Computed values

* near-interfacial O_i defect in an a-Al₂O₃/a-InGa₃Zn₂O₈ stack, 1.9 Å into the amorphous InGa3Zn2O8 from interface 1, bonded to 2 Ga + 1 Zn at charge +1, bonded to 1 Ga + 1 In + 1 Zn at charge -2: r2SCAN (remark: one site in one model; a metastable level in HSE06; the glass itself may hold the carrier; the defect moves or rebonds away from this site; its depth differs with its charge; the same calculation in HSE06 missed its lab check) (0/-1) charge transition level above the VBM of amorphous InGa₃Zn₂O₈ 1.32 eV